Calculated properties

At the r2SCAN level, Y2N (R-3m) shows a r2SCAN resistivity of a square wire of width 8 nm at 300 K, including any spin-orbit correction of 47.5 μΩ cm, an electron Drude lifetime τ_D at T = 300 K from r2SCAN, with spin–orbit correction if any of 9.1 fs, an electrical resistivity due to phonon scattering at 77 K in the Ziman approximation, using r2SCAN with any correction for spin-orbit interaction of 5.28 μΩ cm, a r2SCAN plasma energy including any spin-orbit correction of 3.43 eV, a temperature coefficient of the phonon-limited resistivity at 300 K (r2SCAN, with any spin-orbit correction) of 0.393 % per K and a ρ_max/ρ_min over crystal directions of 3.52.

At the r2SCAN level, SrC3Br (P-3m1) (spin-orbit: if heavy) shows a r2SCAN resistivity of a square wire of width 8 nm at 300 K, including any spin-orbit correction of 21.5 μΩ cm.

According to r2SCAN, YScZr2N4 (P4/mmm) (spin-orbit: if heavy) has a r2SCAN resistivity of a square wire of width 8 nm at 300 K, including any spin-orbit correction of 29.1 μΩ cm.

At the r2SCAN level, ScZr2C3 (Immm) (spin-orbit: if heavy) shows a r2SCAN resistivity of a square wire of width 8 nm at 300 K, including any spin-orbit correction of 15.9 μΩ cm.